DFT results

| Formula | Space group | Theory | Result |
|---|---|---|---|
| C14 LuMg2 | - | r2SCAN | energy of formation -0.06 eV per atom |
| LaIrZnGe2(1 0 1) surface | P4/nmm | learned potential, on a structure that it relaxed and DFT didn't | adsorption energy of C by a learned potential, which relaxed the structure 2.56 eV; adsorption energy of CH3 by a learned potential, which relaxed the structure 0.50 eV; adsorption energy of C less that of CH3 by a learned potential, which relaxed the structure 2.05 eV |